Calculated properties

At the HSE06 ΔSCF on r2SCAN geometries level, In on Hf's site next to S on O's site in monoclinic HfO2 in P21/c (charge +3, on the O site with 4 Hf at 2.14 to 2.25 Å, atom: S with 2 O at 1.60 to 1.62 Å, 1 In at 2.59 Å and 3 Hf at 2.67 to 3.28 Å, part of the defect) (remark: such values missed their lab check, which had only other elements) shows a core-level S 2p binding-energy shift (relative to S on O's site at charge 0) of 6.10 eV. At the DD-r2SCAN level, a substitutional sulfur atom (S_{C}) in C in Fd-3m, no. 227 (M_tot = 0 μ_B at q = 0, M_tot = 1 μ_B at q = -1) shows a mass-weighted displacement ΔQ between the charge states (0/-1) of 0.62 amu^½ Å and a largest displacement of an atom between the charge states (0/-1) of 0.09 Å. According to r2SCAN ΔSCF, an O atom (of a hydroxyl; neighbours Zn at 2.08 Å (which has 5 O), In at 2.10 Å (5 O), Zn at 2.22 Å (4 O); H at 1.016 Å; 1.02 Å from the defect) at interstitial H (charge -1; as a hydroxyl; nearest metals Zn at 2.2 Å, In at 2.4 Å, Zn at 2.4 Å, Zn at 2.7 Å and Zn at 3.0 Å) in amorphous In-Ga-Zn oxide (In:Ga:Zn = 1:1:2) (remark: a learned potential made the glass; it may ionize in a larger cell; metals trap two of the electrons, and in HSE06 such forms are almost never as stable as charge +1; without the cell's charged background, about 0.2 eV higher per unit of positive charge) has a core-level O 1s binding-energy shift (relative to its element's mean in the defect-free film) of 0.17 eV. According to HSE06 on r2SCAN geometries, an In atom (bonded to 5 O; 3.81 Å from the defect) at an O vacancy holding one H (charge +1; as H on metal; the missing O was bonded to 1 In and 3 Zn; nearest metals Zn at 1.8 Å, Zn at 1.8 Å, Zn at 2.0 Å, In at 2.4 Å and Ga at 3.6 Å) in amorphous In-Ga-Zn-O (In:Ga:Zn = 1:1:4) (remark: such values missed their lab check, which had only other elements; a learned potential made the glass) has a quadrupole coupling C_Q of ¹¹⁵In of 246 MHz. At the HSE06 on r2SCAN geometries level, a Zn atom (bonded to 3 O; to 5 O without the defect; 2.33 Å from the defect) at an O vacancy holding two H (charge +2; as one H on metal and a hydroxyl; the missing O was bonded to 1 Ga and 3 Zn; nearest metals Zn at 1.9 Å, Zn at 2.0 Å, Zn at 2.3 Å, Ga at 3.1 Å and Zn at 3.4 Å) in amorphous In-Ga-Zn-O (In:Ga:Zn = 2:1:3) (remark: such values missed their lab check; a learned potential made the glass) shows a quadrupole coupling C_Q of ⁶⁷Zn of 40.5 MHz. At the r2SCAN on HSE06 geometries level, iridium at the aluminum position (Ir_{Al}) in sapphire (Al2O3) (charge -1, spin 1/2, about C1 symmetry, nucleus: O with 3 Al at 1.83 to 2.00 Å and 1 Ir at 2.08 Å, 2.08 Å from the atom with the most spin) shows a quadrupole coupling eQVzz/h of ¹⁷O of 2.81 MHz and a net spin on the atom (in its Voronoi cell) of 0.007 electrons. At the transition-state theory with Eckart tunneling on CCSD(T)//ωB97X-D3(BJ) level, the protonolysis reaction MoF6(g) + CH3CH2OH(g) → Mo(CH3CH2O)F5(g) + HF(g) (remark: the same calculation in ωB97M-V missed its lab check on rates; its basis overbinds saddles with such heavy atoms, so the barrier is probably too low) shows a log10 of the rate constant in cm³ molecule⁻¹ s⁻¹ (100 °C, high-pressure limit) of -19.9, a log10 of the rate constant in cm³ molecule⁻¹ s⁻¹ (200 °C, high-pressure limit) of -18.8, a log10 of the rate constant in cm³ molecule⁻¹ s⁻¹ (300 °C, high-pressure limit) of -18.1 and a log10 of the rate constant in cm³ molecule⁻¹ s⁻¹ (400 °C, high-pressure limit) of -17.5. According to HSE06 on r2SCAN geometries, an O atom (bonded to 3 In and 1 Zn; 3.45 Å from the defect) at an O vacancy (charge +2; the missing O was bonded to 4 In and 1 Zn; nearest metals Zn at 2.3 Å, In at 2.4 Å, In at 2.4 Å, In at 2.5 Å and In at 2.8 Å) in a-In-Zn-O (cation ratio In:Zn = 2:1) (remark: such values missed their lab check; a learned potential made the glass; includes a lasting rearrangement of the glass) has a quadrupole coupling C_Q of ¹⁷O of 5.67 MHz.